Computed values

At the DFT-PBEsol level, SnGe4C [Cm] shows a mean distance from Sn to its nearest neighbour of 2.258 Å.